First-principles data

Q: What does PBE give for double perovskite Cs2AgInBr6 in Fm-3m (at 3 GPa)?
A: The mean atomic volume is 32.1 Å^3/atom.

Q: What does PBEsol give for Ag3Cu3Sn2 in Pmm2 (+2% biaxial strain in the (001) plane)?
A: The mean atomic volume is 16.4 Å^3/atom.

Q: What does PET-OMat-S (machine-learned potential) give for Mo3Ni2Si10 in I4/mmm?
A: The mean atomic volume is 14.7 Å^3/atom.

Q: What does PBEsol give for KLiTa2O6 in R3 (+1.5% biaxial strain in the (0001) plane)?
A: The mean atomic volume is 12.6 Å^3/atom.

Q: What does PBEsol give for ordered In0.5Ga0.5As in P3m1?
A: The mean atomic volume is 25.4 Å^3/atom.

Q: What does rev-vdW-DF2 give for Si4C3Ge in P3m1 (under 1.5 GPa pressure)?
A: The mean atomic volume is 13.1 Å^3/atom.

Task: estimate the PBE+U result for Eu2NiGa10 in I4/mmm.
Answer: mean atomic volume 19.7 Å^3/atom

Q: What does PET-OMat-S (machine-learned potential) give for In4Al2P3As3 in Pmm2 (-2% biaxial strain in the (001) plane)?
A: The mean atomic volume is 25.3 Å^3/atom.

Q: What does rev-vdW-DF2 give for TaZrS4 in P2/m?
A: The mean atomic volume is 20.4 Å^3/atom.

Task: estimate the PBEsol+U result for Zn2SSe in P-4m2.
Answer: mean atomic volume 20.8 Å^3/atom

Q: What does PBEsol give for HfWS4 in P-4m2?
A: The mean atomic volume is 18.0 Å^3/atom.

Q: What does PBE+D3(BJ) give for TeSe in P3221 (+1.6% biaxial strain parallel to (0001))?
A: The mean atomic volume is 28.5 Å^3/atom.

Q: What does r²SCAN give for In6PAs2Sb3 in Cm (+1% biaxial strain in the (100) plane)?
A: The mean atomic volume is 26.6 Å^3/atom.

Q: What does PBE give for LaTiAl2O6 in I-42m?
A: The mean atomic volume is 10.3 Å^3/atom.

Task: estimate the PET-OMat-S (machine-learned potential) result for titanium monoarsenide in P63/mmc (-1% biaxial strain parallel to (0001)).
Answer: mean atomic volume 17.3 Å^3/atom

Q: What does SevenNet-0 (machine-learned potential) give for Sc3Si2N3O4 in I-4m2?
A: The mean atomic volume is 9.7 Å^3/atom.